DFT (r2SCAN) run on alpha-Al2O3 [R-3c], Mg on Al's site next to Y on Al's site, in its lowest form at each charge (remark: not checked against measurements) finished: lowest principal value of the elastic dipole (positive if it expands the crystal) (charge -1, Fermi level at the valence band top) = 17.5 eV, middle principal value of the elastic dipole (positive if it expands the crystal) (charge -1, Fermi level at the valence band top) = 33.6 eV, highest principal value of the elastic dipole (positive if it expands the crystal) (charge -1, Fermi level at the valence band top) = 36.8 eV